DFT results

At the DFT (PBEsol) level, ScGa2AlO6 (R3) shows a volume of 10 Å³ per atom.

At the GW (G₀W₀@PBE) level, GaAlN2 (P3m1) shows a computed band gap of 4.2 eV.